Simulation summary

- HfZrO$_4$ (P2$_1$), B on the Hf site, an ordered alloy: HSE06 B–O nearest-neighbour bond length for charge -1 1.36 Å, B off-site displacement, q = -1 1.25 Å
- reaction Ru(EtCp)2(g) + 14 NH3(g) → Ru(s) + 14 HCN(g) + 23 H2(g): rev-vdW-DF2 (remark: this method missed its lab check, putting depositions too far uphill) reaction energy without zero-point or thermal corrections 30.83 eV, free energy change of the reaction at 200 °C, 1 bar of each gas 11.30 eV, free energy change of the reaction at 300 °C, 1 bar of each gas 8.34 eV, free energy change of the reaction at 400 °C, 1 bar of each gas 5.32 eV
- A-La$_2$O$_3$, W on the La site, with the pure elements as reservoirs: HSE06 (remark: a hybrid suits this metal reservoir poorly; not checked against measurements) defect formation energy E^f for a mid-gap Fermi level 4.03 eV, lowest-formation-energy charge state at midgap 3 e, ΔE$_f$(q = +3) with the Fermi energy at the VBM -3.88 eV, ΔE$_f$(q = +2) with the Fermi energy at the VBM -0.56 eV, ΔE$_f$(q = 0) with the Fermi energy at the VBM 6.82 eV, ΔE$_f$(q = -1) with the Fermi energy at the VBM 11.10 eV
- wurtzite GaN with Hf on 18.8% of the cation sites and compensating vacancies on 6.25% of the cation sites, stress-free, one quasi-random Ga36Hf9N48 cell: r2SCAN+rVV10 mass density 6.977 g/cm³, effective polar phonon frequency perpendicular to c 528 cm-1, effective polar optical phonon frequency parallel to the c axis 397 cm-1
- (111)-stacked superlattice of perovskite-structured SrTiO$_3$ and CaTiO$_3$, 1 and 1 cation planes in turn, stress-free, space group Pmn21, pseudocubic axes a ≤ b ≤ c: PBEsol on r2SCAN+rVV10 geometries (remark: not checked against measurements) average Born effective charge of Ti along the a axis 7.13 e, mean Born effective charge Z*$_{bb}$ of Ti 6.93 e, site-averaged BEC of Ti along c 6.93 e, average Born effective charge of O along the a axis -3.20 e, mean Born effective charge Z*$_{bb}$ of O -3.15 e, site-averaged BEC of O along c -3.15 e
- gaseous c-C5F8, name: octafluorocyclopentene: B2GP-PLYP-D3(BJ)//ωB97X-D3(BJ) (remark: not checked against measurements) vertical detachment energy of the anion 2.21 eV
- the reaction Ti(CH3)2Cp2* → Ti(CH3)Cp2* + CH3* on Al-terminated Al3Ti(110): harmonic transition-state theory on optB88-vdW//rev-vdW-DF2 (remark: the same calculation in rev-vdW-DF2 missed its lab check on barriers; it probably has a faster way to split; an earlier saddle may be higher) log10(k$_f$/s⁻¹) at 200 °C 11.3, log10(k$_f$/s⁻¹) at 300 °C 11.7, log10(k$_f$/s⁻¹) at 400 °C 11.9, log10 of the backward rate constant in site⁻¹ s⁻¹ at 300 °C and unit coverages 8.2, log10 of the reactive uptake coefficient per gas-surface collision at T = 300 °C -0.1
- gaseous RuMe2⁻, anion of: dimethylruthenium: ωB97M-V//ωB97X-D3(BJ) (remark: a ground state's spin is unsure) spin multiplicity of the ground state 4
- bare Co(0001) slab, surface Co atom (bonded to 9 Co, and to O of the adsorbate; 0.2 Å above the adsorbate-free surface's top heavy atom) beside intact adsorbed iPrOH, coverage 1.19 per nm²: RPBE ΔSCF on r2SCAN+rVV10 geometries (remark: its calibration, in a metal, may not carry over; about the mean of a spin-split line) Fermi-referenced Co 2p3/2 XPS binding energy calibrated to a single measured peak 778.15 eV
- HF on clean NiAl(110), coverage 1.08 per nm², intact: r2SCAN+rVV10 min. d(F–Al), adsorbate F to surface Al 2.24 Å, largest change in fluorine-hydrogen bond length on adsorption 0.032 Å
- substitutional Ru on the Si site 2.3 Å below the Mo/Si-terminated (110) surface of tetragonal MoSi$_2$: RPBE on rescaled rev-vdW-DF2 geometries (remark: the same calculation in rev-vdW-DF2 missed its lab check on pure metals) substitutional formation energy E$_{form}$ (Ru supplied by solid ruthenium, Si removed to solid silicon) 2.30 eV, seg. energy (ref. like site at depth 4.5 Å, negative favors this site) -0.77 eV
- the first intermediate in the aqueous oxidation of the Ge-Si bond of GeH2(SiH3)-SiH3 (a cluster model of SiGe) by H2O2 with F⁻, 3 further explicit waters, etchant at 1 mol/L, its parts already together, multistep oxidation; at this point: with the bond whole: ωB97M-V/SMD//B3LYP-D4 Wiberg index of the scissile Ge–Si bond to the leaving group 0.79, partial charge on the central Ge from IAO population analysis -0.09 e, net atomic charge of the leaving Si from IAO population analysis 0.69 e